Computed values

Calculations on a Brᵢ center in TiSi₂ in Fddd (most stable site, Br takes a site of Si and pushes that atom out, Br next to 5 Ti and 10 Si, host Si displaced off the lattice sites, Br taken from HBr with release of H2) with r2SCAN+rVV10 on rescaled r2SCAN geometries (remark: not checked against measurements) yield a solution energy (without zero-point energy) of 4.33 eV and a solution energy (with zero-point energy from r2SCAN) of 4.33 eV.
With HSE, we obtain for a nearest-neighbor B_{C}–Fᵢ pair in 4H-SiC (4H polytype, charge +1, spin 1/2, on the quasi-cubic site of C, about Cs symmetry, nucleus: B with 1 F at 1.43 Å and 3 Si at 1.92 to 2.08 Å, part of the defect and with the most spin) a quadrupole coupling eQVzz/h of ¹¹B of -3.61 MHz, a field-gradient asymmetry η of 0.64, a net spin on the atom (in its Voronoi cell) of 0.375 electrons, a net s spin on the atom (in its PAW sphere) of 0.012 electrons and a net p spin on the atom (in its PAW sphere) of 0.218 electrons.
With GGA-PBEsol, we obtain for S interstitial migration in o-HfO₂ in Pca2₁ (path: the lowest for long-range travel along one line, charge -2) (remark: a rival form or path lies close; not checked against measurements) a migration volume (positive if pressure raises the barrier) of -0.4 Å³, a slope of the migration barrier with tensile biaxial strain in the (001) plane of 38 meV/% and a slope of the migration barrier with tensile strain under uniaxial stress along [100] of -25 meV/%.
Calculations on an As_{O} center in β-Ga₂O₃ in C2/m (on the O site with 4 Ga neighbours at a mean 2.01 Å, net spin 1 μB at charge +4 and 0 μB at charge +3) with r²SCAN (remark: it has rearranged away from the named sites; one charge is never the lowest (negative U); an unsure charge correction) yield a mass-weighted displacement ΔQ between the charge states (+4/+3) of 7.01 amu^½ Å and a largest displacement of an atom between the charge states (+4/+3) of 0.71 Å.
Calculations on an ordered monolayer of the aminosilane C15H36N2Si (O-H* + R-SiMe2(NMe2) → O-SiMe2R* + HNMe2, R = 11-aminoundecyl) on α-cristobalite SiO2(101) with 4.9 single silanols per nm² (2.45 molecules per nm², 2 per cell) with optB88-vdW on rev-vdW-DF2 geometries (remark: this kind of calculation missed its lab check; such changes were mostly too negative) yield a change in work function on coating (the step in the vacuum level, with no band bending) of -1.52 eV.
Calculations on a Cl atom (bonded to Hf, and to 2 Ru of the surface; one of 2 alike) of intact adsorbed HfCp2Cl2 on clean Ru(0001) (coverage 0.99 per nm²) with r2SCAN ΔSCF on r2SCAN+rVV10 geometries (remark: its lab check passed, but had no case like this; at best metastable, as a reacted form is lower) yield a core-level Cl 2p3/2 binding energy (from the Fermi level, calibrated to one measured line) of 199.22 eV.
Calculations on polar orthorhombic (Pca21) ZrO2 with La on 3.12% of the cation sites, Al on 3.12% of the cation sites and compensating vacancies on 1.56% of the O sites (stress-free, one quasi-random Zr30LaAlO63 cell) with r2SCAN+rVV10 yield a mean Born effective charge of La of 4.26 e, a mean Born effective charge of Zr of 5.34 e, a mean Born effective charge of Al of 3.38 e and a mean Born effective charge of O of -2.67 e.
With RPBE-D3//r2SCAN+rVV10, we obtain for adsorbed O atom on the bare (110) surface of GaP (coverage 0.80 per nm²) (remark: the same calculation in r2SCAN+rVV10 missed its lab check; a bond of the surface opens) an adsorption energy (negative if bound) of -4.48 eV and an adsorption energy (against half a free O2 molecule) of -1.58 eV.
With binary-encounter-Bethe (BEB) theory on Hartree-Fock orbitals with an ωB97M-V threshold, we obtain for gaseous Ge(OH)3 (name: trihydroxogermanium) (remark: not checked against measurements) a total electron-impact ionization cross section at 70 eV of 7.78 Å², a total electron-impact ionization cross section at 100 eV of 7.92 Å², a total electron-impact ionization cross section at 200 eV of 6.70 Å², a total electron-impact ionization cross section at 500 eV of 4.14 Å² and a total electron-impact ionization cross section at 1000 eV of 2.56 Å².
Calculations on the precursor complex for gas-phase conversion of CH₃CH₂OH and Si(NH₂)₄ into NH₃ and Si(NH₂)₃(OCH₂CH₃) (singlet; second reactant: a molecular model of an amino group; surface modeled: silicon nitride) with PBE0-D3(BJ)//ωB97X-D3(BJ) (remark: not checked against measurements) yield an enthalpy at 298 K relative to the separated reactants of -31.0 kJ/mol.
With r2SCAN-D4/SMD//B3LYP-D4 with no outer waters, we obtain for the aqueous conversion of [Cu(C5H8NO2)(H2O)] (distorted T-shaped, singlet, ligand bound by 1 amine N and 1 carboxyl O) to [Cu(C5H8NO2)(H2O)3] (seesaw, singlet, ligand bound by 1 amine N) (balanced by liquid water; ligand, in any protonation state: L-prolinate) (remark: not checked against measurements) a standard Gibbs energy change at 25 °C of 25.4 kJ/mol.
Calculations on the gas-phase reaction Sn(OiPr)2 → Sn(OiPr) + OiPr with r2SCAN-D4//PBE0-D3(BJ) (remark: not checked against measurements) yield a bond dissociation enthalpy at 298 K of 334.8 kJ/mol.
Calculations on the decomposition of adsorbed CCN to adsorbed CN and adsorbed atomic carbon over the Si-terminated (011) surface of MnP-structured RhSi (lattice constants b < a < c) with rev-vdW-DF2 (remark: this method missed its lab check) yield an activation barrier from the adsorbed reactant of 1.91 eV.
With r²SCAN, we obtain for an O atom (bonded to 3 In and 1 Ga; 2.84 Å from the defect) at interstitial H (charge -1; as H on metal; nearest metals In at 1.7 Å, In at 2.1 Å, In at 3.1 Å, Ga at 3.2 Å and Ga at 3.4 Å) in a-InGaZnO (In:Ga:Zn = 4:1:1) (remark: not checked against measurements; a learned potential made the glass; usually not the lowest form at this charge; without the cell's charged background, about 0.2 eV higher per unit of positive charge; with the core hole its sign may differ) an initial-state O 1s binding-energy shift (relative to its element's mean in the defect-free film) of 0.08 eV and an initial-state O 1s binding-energy shift (relative to the same atom without the defect) of -0.31 eV.
Calculations on TiO₂ (rutile) ((001) film strained 25% of the way to the lattice of MoO2, space group I212121, the ideal rutile cell's axes a ≤ b, single domain at 0 K and fixed strain) with GGA-PBEsol (remark: the same calculation in r2SCAN+rVV10 missed its lab check; its symmetry isn't settled; undoped rutile TiO2 comes out much too soft) yield a mean static permittivity of 256, a static permittivity normal to the film of 443, a static permittivity along a of 163, a static permittivity along b of 163 and a static permittivity along c of 443.
With HSE, we obtain for a nearest-neighbor Va_{Si}–Fᵢ pair in zinc-blende Si₀.₅Ge₀.₅ (an ordered alloy, net spin 1 μB at charge 0 and 2 μB at charge -1) (remark: the same atoms are lower as another defect; the spin is unsure; such values missed their lab check) a relaxation energy (charge 0, from the geometry of charge -1) of 0.14 eV, a Huang Rhys factor (charge 0, from the geometry of charge -1) of 12, an effective phonon energy (charge 0, along the 0/-1 configuration coordinate) of 11 meV, a relaxation energy (charge -1, from the geometry of charge 0) of 0.15 eV, a Huang Rhys factor (charge -1, from the geometry of charge 0) of 12 and an effective phonon energy (charge -1, along the 0/-1 configuration coordinate) of 12 meV.
Calculations on interstitial N in C in Fd-3m (neutral, 1 unpaired electron, 1e20 defects/cm³) with PBEsol (partly with r2SCAN force constants) + T-matrix and Boltzmann transport (remark: the same calculation in r2SCAN missed its lab check; leaves out scattering by the defect's spin or reorientation; from a small supercell, whose images affect the defect strongly) yield a mean phonon-defect scattering rate from the force-constant change alone (4 THz) of 0.20 ns⁻¹, a mean phonon-defect scattering rate from the force-constant change alone (6 THz) of 1.1 ns⁻¹, a mean phonon-defect scattering rate from the force-constant change alone (8 THz) of 4.4 ns⁻¹, a mean phonon-defect scattering rate from the force-constant change alone (12 THz) of 48 ns⁻¹, a mean phonon-defect scattering rate from the force-constant change alone (16 THz) of 110 ns⁻¹ and a mean phonon-defect scattering rate from the force-constant change alone (24 THz) of 80 ns⁻¹.
With r²SCAN, we obtain for an O atom (bonded to 2 In, 1 Ga and 1 Zn; 3.71 Å from the defect) at an O vacancy (charge 0; the missing O was bonded to 2 In and 2 Zn; nearest metals In at 1.5 Å, Zn at 2.3 Å, In at 2.3 Å, Zn at 3.3 Å and Ga at 3.4 Å) in low-density a-InGaZnO₄ model with ρ = 5.24 g·cm⁻³ (remark: not checked against measurements; a learned potential made the glass; with the core hole its sign may differ) an initial-state O 1s binding-energy shift (relative to its element's mean in the defect-free film) of 0.21 eV and an initial-state O 1s binding-energy shift (relative to the same atom without the defect) of -0.30 eV.
With B2GP-PLYP-D3(BJ)//ωB97X-D3(BJ), we obtain for the gas-phase dissociative ionization e⁻ + RuCp(SiH3)(CO)2 → RuCp(CO)2⁺ + SiH3 + 2 e⁻ (remark: not checked against measurements) a thermochemical threshold energy at 0 K of 10.24 eV.
With HISS + transition-state theory with a kT/h prefactor, we obtain for an O₂Si-back-bonded Si dangling bond near the SiO₂/Si(110) interface (1.4 Å into the amorphous SiO2 from interface 1, total charge 0, reaction: Si• + NH3 → Si-NH2 + H) (remark: one path at one site in one model; the released atom ends up bonded, not free; an end point may not be fully relaxed; more than one step, with one saddle converged; not checked against measurements) a log10 of the zero-point-corrected forward rate per second (at 125 °C) of 10.8 and a log10 of the zero-point-corrected forward rate per second (at 400 °C) of 11.9.
With LAK, we obtain for PbTaSe2 in P-6m2 (r2SCAN structure) (remark: the lattice has imaginary phonons at 295 K in one or more functionals) a ballistic conductance per area (across the (0001) plane) of 0.157 ×10¹⁵ S/m², a ballistic conductance per area (across the (10-10) plane) of 0.450 ×10¹⁵ S/m², a ballistic conductance per area (across the (11-20) plane) of 0.432 ×10¹⁵ S/m² and a ballistic conductance per area (across the (10-11) plane) of 0.446 ×10¹⁵ S/m².
Calculations on the reaction 2 Ni(CH2CHCH2)Cp(g) + 1/2 Si2Cl6(g) + 7/2 H2(g) → Ni2Si(s) + 2 CpH(g) + 2 CH3CHCH2(g) + 3 HCl(g) with optB88-vdW//rev-vdW-DF2 (remark: this method missed its lab check, putting depositions too far uphill) yield an electronic reaction energy of -1.18 eV, a reaction free energy with each gas at 1 bar (200 °C) of -2.00 eV, a reaction free energy with each gas at 1 bar (300 °C) of -2.24 eV and a reaction free energy with each gas at 1 bar (400 °C) of -2.46 eV.
With r2SCAN+rVV10, we obtain for Be-doped Pbcn HfO₂ (3.12 cat.% Be) with compensating O vacancies on 1.56% of O sites (stress-free, one quasi-random Hf31BeO63 cell) (remark: not checked against measurements) an energy relative to the polar Pca21 phase of 65.4 meV per formula unit.
With r2SCAN+rVV10//rev-vdW-DF2, we obtain for the reaction CCHCHCHC* → CHCHCHC* + C* on Si-terminated hexagonal MoSi2(10-11) (remark: not checked against measurements) a reaction energy (each species adsorbed separately) of 0.02 eV.